Calculated properties

Compound & Space group & Case & Method & Remark & Result \\
\hline
V3S4Se2 & P-3m1 & on the lattice of Sn3S4Se2 & PBE+D3(BJ) & - & density of states within about 0.2 eV of the Fermi energy 1.202 states/eV per atom; spin polarisation in the vicinity of the Fermi level 88.82 %; maximum local spin moment 1.411 Bohr magnetons \\
zinc-blende boron monophosphide & F-43m, #216 & - & GFN1-xTB (tight binding) & - & directionally averaged hole effective mass (harmonic mean) 0.238 mₑ \\
W3Mo2N5 & Cm & -1% biaxial strain in the (100) plane & r²SCAN & - & density of states within about 0.2 eV of the Fermi energy 0.499 states/eV per atom; E_strain 3.934 meV atom⁻¹; mean in-plane normal stress in the tension-positive convention -6.315 GPa \\
Al2SiO5 & Cmcm & - & r2SCAN+D3(BJ) & doubtful: it includes the strain energy of another functional's geometry & relative energy vs. the Pnma polymorph 93.81 meV atom⁻¹ \\